With PBE, we obtain for cubic Al4N3P (P-43m, #215) a frequency of the lowest Γ-point optical mode (negative values denote imaginary frequencies) of 238.1 cm^-1.